First-principles data

A (110) slab of ZrPdIn2 [P4/mmm] (9.1 Å film) was studied in rev-vdW-DF2, where its electronic density of states near the Fermi level (within about 0.2 eV) equals 0.640 states/eV per atom.
Within PET-OMat-S (machine-learned potential), Fe5Ni6Ga [C2/m] is found to have a cell volume per atom of 11.4 A^3/atom.
A neutral O vacancy (site 1 of 2) in Hf4O [R-3] (30-atom cell, O-rich) was studied in BEEF-vdW (remark: doubtful: it includes the strain energy of another functional's geometry), where its defect formation energy equals 5.17 eV.
The (010) surface of VMo4 [C2/m] (6.6 Å film) was studied in rev-vdW-DF2 (remark: doubtful: it includes the strain energy of another functional's geometry), where its specific surface energy equals 3.31 J m-2.
Within r2SCAN, a (010) slab of Ta5W [Cmmm] (13.9 Å film) is found to have an average nearest-neighbor distance of 2.780 angstrom, a slab thickness between the outermost nuclei of 11.52 angstrom and a shortest interatomic distance of 2.737 angstrom.
Within WC, Ca3Mg4 [I4/mmm] (remark: doubtful: it includes the strain energy of another functional's geometry) is found to have a formation energy per atom of -0.05 eV atom⁻¹.
The (010) surface of BiVO4 [Pbcn] (5.9 Å film) was studied in HISS, where its calculated minimum direct band gap equals 4.734 eV.
Within r2SCAN+SOC, a neutral Si vacancy defect in NbMoSi [Pnma] (24-atom cell, from the pure elements) (remark: doubtful: it includes the strain energy of another functional's geometry) is found to have a defect formation energy of 3.13 eV.